formula & space group & method & remark & energy of mixing from GeGa2O4 and GeAl2O4 in the Ama2 structure [meV/atom] \\
\hline
GeAlGaO$_4$ & Cc & AM05 & doubtful: it includes the strain energy of another functional's geometry & 5.324 \\